First-principles data

When the gas-phase dissociative ionization e⁻ + Hf(NMe2)3(SMe) → Hf(NMe2)2(SMe) + NMe2⁺ (rearranged) + 2 e⁻ is calculated with PBE0-D3(BJ)//ωB97X-D3(BJ) (remark: not checked against measurements), the 0 K thermochemical limit for the reaction is 9.94 eV.

When the gas-phase dissociative electron attachment e⁻ + Hf(GeH3)(NMe2)3 → Hf(GeH3)(NMe2)2 + NMe2⁻ is calculated with ωB97M-V//ωB97X-D3(BJ) (remark: not checked against measurements), the 0 K thermochemical limit for the reaction is 3.96 eV.

We ran PBE0-D3(BJ)//ωB97X-D3(BJ) on the gas-phase dissociative ionization e⁻ + NbCl4(NEtMe) → NbCl3(NEtMe)⁺ + Cl + 2 e⁻ (remark: not checked against measurements) and found that its 0 K thermochemical limit for the reaction is 9.94 eV.

When the gas-phase dissociative ionization e⁻ + La(NCO)3 → La(NCO)2 + NCO⁺ + 2 e⁻ is calculated with PBE0-D3(BJ)//ωB97X-D3(BJ) (remark: not checked against measurements), the 0 K thermochemical limit for the reaction is 16.87 eV.

When the gas-phase dissociative ionization e⁻ + MgCp(tBu) → Mg(tBu)⁺ + Cp + 2 e⁻ is calculated with B2GP-PLYP-D3(BJ)//ωB97X-D3(BJ) (remark: not checked against measurements), the 0 K thermochemical limit for the reaction is 9.73 eV.

When the gas-phase dissociative ionization e⁻ + VCpF → VF + Cp⁺ + 2 e⁻ is calculated with PBE0-D3(BJ)//ωB97X-D3(BJ) (remark: not checked against measurements), the 0 K thermochemical limit for the reaction is 12.74 eV.

We ran B2GP-PLYP-D3(BJ)//ωB97X-D3(BJ) on dissociative electron attachment to gas-phase BH₂(NiPr₂) producing BH₂⁻ and NiPr₂ (remark: not checked against measurements; a ground state's spin is unsure) and found that its 0 K thermochemical limit for the reaction is 5.37 eV.

We ran r²SCAN-D4//ωB97X-D3(BJ) on the gas-phase dissociative electron attachment e⁻ + Mg(iPr)2 → Mg(iPr)⁻ + iPr (remark: not checked against measurements) and found that its 0 K thermochemical limit for the reaction is 0.93 eV.